harmonic transition-state theory on RPBE//rev-vdW-DF2 gives the reaction CH3C(O)CHC(CH2)O* → CH3C(O)CHCCH2* + O* on Sc/Si-terminated ScSi(010) (axes c < a < b) (remark: the program warned about an electronic state) a base-10 logarithm of the forward reaction rate constant in s⁻¹ at 200 °C of -3.3, a base-10 logarithm of the forward reaction rate constant in s⁻¹ at 300 °C of -0.5, a base-10 logarithm of the forward reaction rate constant in s⁻¹ at 400 °C of 1.5 and a 300 °C reverse rate constant per site at unit coverages, log10(k/s⁻¹) of -2.5. DFT (PBEsol) predicts that Pbca-HfO2 (antipolar orthorhombic polymorph) (0% biaxial strain relative to the polar phase's (111) plane, lowest-energy orientation for this phase) (remark: not checked against measurements) has a total energy relative to the ferroelectric orthorhombic (Pca2_1) film of -16.1 meV per formula unit. ωB97M-V//ωB97X-D3(BJ) predicts that the reaction SnHBr(g) + e⁻ → SnBr⁺(g) + H⁻(g) + e⁻ (remark: not checked against measurements) has a thermodynamic threshold energy at 0 K of 8.83 eV. detailed balance with unit sticking on rev-vdW-DF2 gives cod adsorbed on Si-terminated PtSi(011) (axes b < a < c) (cod: 1,5-cyclooctadiene) (remark: this method missed its lab check on binding energies) a log10(k_des/s⁻¹) at 200 °C of -1.8, a log10(k_des/s⁻¹) at 300 °C of 1.7 and a log10(k_des/s⁻¹) at 400 °C of 4.1. r2SCAN+rVV10 gives germanium-doped tetragonal-phase ZrO2 (P42/nmc), doping level 6.25% of cation sites (εxx = εyy = +2% referred to the polar phase's (111) plane, this phase's own lowest-energy orientation, one SQS realization, Zr30Ge2O64) (remark: the tetragonal cell is distorted, and is tetragonal only on average) a calculated density of 5.934 g/cm^3 and an effective IR-active phonon frequency of 241 cm-1. ωB97M-V without VV10//ωB97X-D3(BJ) predicts that gaseous Hacnac (name: 4-methylamino-3-penten-2-one) has a μ of 3.54 D and an orientationally averaged static electronic polarizability of 14.1 Å^3. rev-vdW-DF2 gives Si-terminated NbSi2(10-12) with one Si atom in the surface plane replaced by Ta (remark: this method missed its lab check on pure metals) a Ta_Si defect formation energy with chemical potentials from solid Ta and solid Si of 2.20 eV and a segregation energy E_seg with respect to the same type of site at a depth of 4.1 Å (negative if this site is favoured) of 0.39 eV. r2SCAN meta-GGA predicts that an O atom (bonded to 4 Zn; 2.76 Å from the defect) at an O vacancy holding two H (charge +2; as one H on metal and a hydroxyl; the missing O was bonded to 2 In and 1 Zn; nearest metals In at 2.0 Å, Zn at 2.5 Å, Zn at 2.8 Å, Zn at 3.7 Å and Ga at 4.0 Å) in amorphous InGaZnO4 of low density (4.75 g/cm³) (remark: not checked against measurements; a learned potential made the glass; includes a lasting rearrangement of the glass; without the cell's charged background, about 0.2 eV higher per unit of positive charge; with the core hole its sign may differ) has an O 1s binding energy shift in the initial-state approximation, relative to the O mean in the pristine film of 0.45 eV and an initial-state O 1s core-level binding energy shift relative to the same atom in the defect-free structure of 0.55 eV.